Computed values

At the DFT-r2SCAN level, Sn₄PtIr₃Ca₂ (space group P4̄m2) shows an avg. Bader charge (Ca) of 1.47 e, an avg. Bader charge (Ir) of -1.37 e, an avg. Bader charge (Pt) of -0.97 e and an avg. Bader charge (Sn) of 0.54 e.